Meep, on r2SCAN with the gap of HSE06 predicts that CrTa2O6 (P4_2/mnm, no. 136) has a wire-grid PER at 248 nm of 6.3 dB and a WGP transmission T (λ = 248 nm) of 80 %.
Meep, on r2SCAN predicts that VIr2 (I4_1/amd, no. 141) has a wire-grid PER at 248 nm of 28.0 dB and a WGP transmission T (λ = 248 nm) of 58 %.
an index that was given by hand predicts that CuMgInTe3 (C222_1, no. 20) (gap: HSE06, wavelength: 248, period: 100, width: 30, height: 225) (remark: with an index that was given by hand) has a wire-grid PER at 248 nm of 61.0 dB, a WGP transmission T (λ = 248 nm) of 26 %, a refractive index n of the film at 248 nm of 2.83 and an extinction coefficient k of the film at 248 nm of 1.41.
Meep, on r2SCAN+U with the gap of HSE06 gives Zn2V4O9 (P-1) a wire-grid PER at 248 nm of 19.3 dB and a WGP transmission T (λ = 248 nm) of 54 %.